orthorhombic ScLaO3 (Pnma, orthorhombic), electron carriers | HSE06+SOC | Seebeck coefficient at 300 K (doping 1e+18 per cm³): -539 μV/K | Seebeck coefficient at 300 K (doping 1e+19 per cm³): -343 μV/K | Seebeck coefficient at 300 K (doping 1e+20 per cm³): -164 μV/K | Seebeck coefficient at 300 K (doping 1e+21 per cm³): -63 μV/K
monoclinic SiP2O7, T/K = 300 | DFT-r2SCAN | median free path (heat carriers): 28 nm | median speed (heat carriers): 4.0 km/s | median lifetime (heat carriers): 6.3 ps